Simulation summary

Compound & Symmetry & Theory & E$_{vac}$ − E$_{VBM}$ [eV] \\
\hline
(001) tetragonal Be$_{18}$Si$_5$C$_{14}$ surface & P$\bar{4}$m2, tetragonal & DFT (r2SCAN) & 3.39 \\
(101) monoclinic Li$_2$Ag$_4$Te$_3$ surface & P2$_1$/c, monoclinic & r2SCAN+D4 & 4.09 \\
(111) cubic Ga$_4$GeS$_4$ surface & Pa$\bar{3}$, cubic & DFT (r2SCAN) & 6.03 \\
(201) orthorhombic Ba$_2$HfTe$_4$ surface & Pbam, orthorhombic & r2SCAN+rVV10 & 4.36 \\